Calculations on the gas-phase reaction Zn(C2H5)F → ZnHF + C2H4 with ωB97M-V//PBE0-D3(BJ) (remark: not checked against measurements) yield an enthalpy of reaction at 298 K of 103.5 kJ/mol.
With PW6B95-D3(BJ)//ωB97X-D3(BJ) (ωB97X-V for some structures), we obtain for the gas-phase oxidative addition Ru(PhEt) + SiH4 → RuH(PhEt)(SiH3) (PhEt: ethylbenzene) (remark: the same calculation in ωB97M-V missed its lab check on transition metals' reaction enthalpies) a ΔH_rxn at 298 K of -172.7 kJ/mol.